DFT results

Crystal & Symmetry & System & Functional & Result \\
\hline
Cs2ZnF5 & P4/mmm & +1% biaxial strain in the (001) plane & r²SCAN+SOC & average volume per atom 21.6 A^3/atom \\
TaVGa$_{2}$ & No. 38 & under biaxial strain of -0.8% in the (001) plane & PBEsol+DMFT & largest long-lived d-shell local moment in the paramagnetic state 0.204 μB; maximum equal-time d-shell moment 1.872 μB; quasiparticle mass enhancement factor m*/m$_{b}$ 1.223 \\
La$_{2}$GaNiB$_{2}$N$_{2}$ & No. 115 & - & HSE06 & elastic constant C$_{33}$ 287.1 GPa; elastic constant C$_{44}$ 80.87 GPa; ν (Hill average) 0.263; polycrystalline P-wave velocity 6.120 km s⁻¹; S-wave velocity of the polycrystalline material 3.471 km s⁻¹; Debye characteristic temperature from elastic data 481.9 K \\
Nb$_{2}$Ru & No. 164 & - & HISS & average volume per atom 16.1 A^3/atom \\